{"formula": "(001) Pd₂Au₂AgCu₂ surface", "sg": "C2/m, monoclinic", "case": "11.8 Å thick", "xc": "BEEF-vdW", "calculated band gap [eV]": 0.00}